Calculated properties

## Sc2AgGa3 (P3m1)
DFT (r2SCAN) results
mean interband ε2 from 800 to 2500 nm: 24

## NaCoTiSe₃ (P2₁/m)
DFT (r2SCAN) results
volume: 20.9 Å³/atom